Simulation summary

| formula | system | theory | remark | quadrupole coupling eQVzz/h of ⁷³Ge [MHz] | field-gradient asymmetry η | net spin on the atom (in its Voronoi cell) [electrons] | net s spin on the atom (in its PAW sphere) [electrons] | net p spin on the atom (in its PAW sphere) [electrons] | net d spin on the atom (in its PAW sphere) [electrons] |
|---|---|---|---|---|---|---|---|---|---|
| hexagonal GeO2 | N-Y pair (N_O–Y_Ge), charge +1, spin 1/2, about C1 symmetry, nucleus: Ge with 4 O at 1.70 to 1.84 Å, 2.73 Å from the atom with the most spin | hybrid DFT (HSE06) | a lower, rearranged state exists | -36.8 | 0.14 | 0.001 | -0.002 | -0.002 | 0.002 |